DFT results

## Pt2MoW in No. 123
MS2 results
electronic density of states near the Fermi level (within about 0.2 eV): 0.740 states/eV per atom
mean Fermi speed: 4.546 10⁵ m/s

## IrCoNb2 in No. 31
DFT (PBEsol) results
electronic density of states near the Fermi level (within about 0.2 eV): 0.618 states/eV per atom

## C15 Rh2Eu, -3.6% biaxial strain in the (001) plane
BEEF-vdW results
electronic density of states near the Fermi level (within about 0.2 eV): 2.631 states/eV per atom
spin polarization near E_F: 75.12 %
largest local spin magnetic moment μ_spin: 6.504 μ_B
energy difference ΔE with respect to the unstrained lattice: 26.97 meV/atom
average in-plane stress (tensile positive): -6.478 GPa

## GaNi2Mg in No. 225
DFT (PBEsol) results
electronic density of states near the Fermi level (within about 0.2 eV): 0.591 states/eV per atom
mean Fermi speed: 5.421 10⁵ m/s
Voigt–Reuss–Hill shear modulus: 43.51 GPa
isotropic Young's modulus in the Voigt–Reuss–Hill (VRH) scheme: 118.1 GPa
stiffness matrix element C11: 153.8 GPa
stiffness matrix element C12: 129.6 GPa

## Ni3AuCu2Sn2 in Amm2, +3% uniaxial strain along [001], other dimensions held
r2SCAN meta-GGA results
electronic density of states near the Fermi level (within about 0.2 eV): 0.547 states/eV per atom
energy difference ΔE with respect to the unstrained lattice: 6.615 meV/atom
tension-positive uniaxial stress: 5.051 GPa

## ZrPt in No. 221
rev-vdW-DF2 results
electronic density of states near the Fermi level (within about 0.2 eV): 1.038 states/eV per atom
mean Fermi speed: 5.507 10⁵ m/s

## Nb2TiSiC4 in P3m1
vdW-DF3-opt2 results
electronic density of states near the Fermi level (within about 0.2 eV): 0.489 states/eV per atom

## CdLa3O in No. 221
HSE06 hybrid DFT results
electronic density of states near the Fermi level (within about 0.2 eV): 0.467 states/eV per atom

## VCrFe in P4/nmm
TM results
remark: doubtful
electronic density of states near the Fermi level (within about 0.2 eV): 0.590 states/eV per atom
spin polarization near E_F: -0.40 %
largest local spin magnetic moment μ_spin: 1.937 μ_B

## Nb2GaC MAX phase in P63/mmc, +1.6% uniaxial strain along [11-20]
HSE06 hybrid DFT results
electronic density of states near the Fermi level (within about 0.2 eV): 0.351 states/eV per atom
energy difference ΔE with respect to the unstrained lattice: 2.972 meV/atom
tension-positive uniaxial stress: 3.654 GPa

## dihafnium sulfide in No. 194
DFT-LDA results
remark: doubtful
electronic density of states near the Fermi level (within about 0.2 eV): 0.477 states/eV per atom

## PtAgIr6 in P4/mmm
r²SCAN+SOC results
electronic density of states near the Fermi level (within about 0.2 eV): 1.343 states/eV per atom

## iron(II) chloride in No. 166
optB88-vdW results
electronic density of states near the Fermi level (within about 0.2 eV): 0.879 states/eV per atom
mean Fermi speed: 1.374 10⁵ m/s
spin polarization near E_F: -100 %
Voigt–Reuss–Hill shear modulus: 14.72 GPa
isotropic Young's modulus in the Voigt–Reuss–Hill (VRH) scheme: 38.01 GPa
stiffness matrix element C11: 71.14 GPa

## Ir3Ti2Sc2 in No. 166, +3% uniaxial strain along [1-100]
DFT (PBEsol) results
electronic density of states near the Fermi level (within about 0.2 eV): 0.481 states/eV per atom
energy difference ΔE with respect to the unstrained lattice: 8.015 meV/atom
tension-positive uniaxial stress: 5.085 GPa

## Cd4SSe2Te in No. 123, at 3 GPa
DFT (PBEsol) results
electronic density of states near the Fermi level (within about 0.2 eV): 0.191 states/eV per atom

## rock-salt cadmium telluride in No. 225, +0.75% biaxial strain in the (111) plane
optB88-vdW results
electronic density of states near the Fermi level (within about 0.2 eV): 0.508 states/eV per atom
mean Fermi speed: 5.510 10⁵ m/s